First-principles data

the reaction Mo(N(CH3)2)4* → Mo(N(CH3)2)3* + N(CH3)2* on Mo(110) precovered with 24.0 B per nm², 1.75 nm² cell by harmonic transition-state theory on rev-vdW-DF2 (remark: this method missed its lab check on clean surfaces' barriers; the saddle has no imaginary mode on a rigid slab; the surface itself rearranges; the search may have missed a lower arrangement of the layer; may be too fast, as any rise to the separated fragments isn't counted) → 200 °C forward rate constant, log10(k/s⁻¹) 12.6, 300 °C forward rate constant, log10(k/s⁻¹) 12.8, 400 °C forward rate constant, log10(k/s⁻¹) 13.0, log10 of the reaction probability per incident gas molecule at 300 °C 0.0